First-principles data

Crystal & Space group & Method & ρλ along the worst axis [×10⁻¹⁶ Ω m²] \\
\hline
Sr2Mg6Ge3 & #189 & DFT (r2SCAN) & 68.8 \\